Compound & System & Theory & Remark & Result \\
\hline
an O vacancy with added S near the interface of amorphous SiO2 on amorphous InGaZnO4 (model 2) & 6.6 Å into the amorphous InGaZnO4 from interface 1 & HSE06 & one site in one model; a nearby site is lower; a lower state of another sort isn't counted; a lower structure may be missing; not checked against measurements & binding energy (positive if bound) relative to a free S atom (charge +2 before and after) 3.74 eV; binding energy (positive if bound) relative to a free S atom (Fermi level at the VBM of amorphous InGaZnO4) 3.74 eV; binding energy (positive if bound) relative to a free S atom (Fermi level at mid-gap of amorphous InGaZnO4) 3.74 eV \\
Si4O5N2/Si(001) & Si dangling bond (backed by three Si, a centre of the Pb family) with added S near the interface, 0.9 Å into the Si from interface 1 & HISS & one site in one model; the site was built around H, so may be tight; a lower structure may be missing; the passivant also bonds to other atoms; a nearby site is lower; a lower state of another sort isn't counted; not checked against measurements & binding energy (positive if bound) relative to a free S atom (charge 0 before and after) 2.22 eV \\